First-principles data

optB86b-vdW on r2SCAN geometries run on hafnium mononitride (Fm-3m, no. 225), beryllium diffusing by the vacancy mechanism, occupying the N lattice site, associated with a missing N atom (remark: the same calculation in r2SCAN missed its lab check) finished: Q at fixed vacancy concentration = 3.73 eV
optB86b-vdW on r2SCAN geometries run on nickel monosilicide (Pnma, no. 62), bismuth diffusing by the vacancy mechanism, Si-site species + V_Si pair, cell setting with b < a < c (remark: not checked against measurements) finished: solute–vacancy binding energy (positive = attractive) = 0.66 eV
r2SCAN with HSE06 band edges run on trigonal yttrium oxide fluoride, substitutional silver on the yttrium site (AgY) (remark: less sure for a partly filled d or f shell; the host's gap may be too narrow) finished: charge-state transition level (0/-1) referenced to the VBM = 1.72 eV, charge-state transition level (0/-1) under the CBM = 4.92 eV, charge-state transition level (-1/-2) referenced to the VBM = 2.73 eV, charge-state transition level (-1/-2) under the CBM = 3.91 eV
HSE06 hybrid DFT run on anatase titania, substitutional nitrogen on the oxygen site (NO), net magnetization 1 μB (q = +2), 0 μB (q = +1), metastable geometry for q = +2 (remark: one charge is never the lowest (negative U); the host also self-traps holes; from an extrapolated curve; such barriers missed their lab check, and real ones can be far lower) finished: classical thermal barrier for hole capture from the 1D configuration-coordinate model, starting charge state +1 = 0.27 eV
DD-PBE0 run on interstitial H in amorphous In-Zn oxide (In:Zn = 1:1), 162-atom sample no. 4, Fermi level at the conduction band minimum, against ½H2 (remark: a learned potential made the glass; the activation energy is too high, to judge by measurements; corrected for the glass's own relaxation) finished: E_f + Em (lowest formation energy, long-range migration barrier), q = +1 = 0.19 eV
RPBE//rev-vdW-DF2 run on the reaction AlCl3F* → AlCl3* + F* on Al/Ru-terminated RuAl(110) (remark: DFT didn't follow the whole path) finished: intrinsic activation energy of the surface step, from the adsorbed reactant = 0.88 eV
r2SCAN+rVV10 run on clean monoclinic HfO2 (-111) surface, reaction AlCl3 → AlCl2* + Cl* (dissociative adsorption), 1.31 nm² surface cell (remark: not checked against measurements) finished: pre-reaction adsorption energy (negative = energetically favorable) = -3.64 eV, reaction energy relative to the separated reactants = -3.65 eV
HSE06 hybrid DFT run on gallium(III) nitride, substitutional fluorine on the nitrogen site complexed with substitutional germanium on the gallium site (FN–GeGa), total magnetic moment 0 μB for q = +3 and 1 μB for q = +2 (remark: one charge is never the lowest (negative U); the pair isn't bound at some charges) finished: mass-weighted lattice relaxation ΔQ between the +3 and +2 charge states = 3.96 amu^½ Å, maximum atomic displacement between charge states +3 and +2 = 0.79 Å